Calculated properties

We ran r2SCAN on an In atom (bonded to 6 O at 2.05 to 2.43 Å) (the higher in coupling of 2 such) in amorphous In-Ga-O with In:Ga = 1:1 (melt-quench model no. 7, without defects) (remark: such values missed their lab check, which had only other elements; a learned potential made the glass) and found that its ¹¹⁵In NQCC (C_Q) is -202 MHz and its η (EFG) is 0.65.
When an In atom (with a share of the trapped electrons; neighbours O at 2.18, 2.20, 2.23 and 2.27 Å; nearest metal Ga at 2.64 Å; 2.55 Å from the defect) at interstitial H (charge -1; as a hydroxyl; nearest metals In at 2.6 Å, In at 2.8 Å, In at 2.8 Å, In at 2.8 Å and Ga at 2.8 Å) in amorphous In-Ga-O with In:Ga = 2:1 is calculated with LAK on r2SCAN geometries (remark: such values missed their lab check, which had only other elements; a learned potential made the glass; metals trap two of the electrons, and in HSE06 such forms are almost never as stable as charge +1; includes a lasting rearrangement of the glass), the ¹¹⁵In NQCC (C_Q) is -217 MHz and the η (EFG) is 0.53.
When an In atom (neighbours O at 2.07, 2.12, 2.16, 2.27, 2.27 and 2.30 Å; nearest metal In at 3.09 Å; 2.69 Å from the defect) at interstitial H (charge +1; as a hydroxyl; nearest metals In at 2.4 Å, In at 2.4 Å, In at 2.5 Å, In at 2.7 Å and In at 3.5 Å) in a-In2O3 is calculated with HSE06 on r2SCAN geometries (remark: such values missed their lab check, which had only other elements; a learned potential made the glass; the structure isn't a minimum in HSE06; the sign means little, as η is near 1), the ¹¹⁵In NQCC (C_Q) is 271 MHz and the η (EFG) is 0.98.
We ran HSE06 on r2SCAN geometries on an In atom (bonded to 6 O at 2.12 to 2.25 Å) in amorphous In-Zn oxide (In:Zn = 2:1) (defect-free, quenched sample 8) (remark: such values missed their lab check, which had only other elements; a learned potential made the glass) and found that its ¹¹⁵In NQCC (C_Q) is 126 MHz.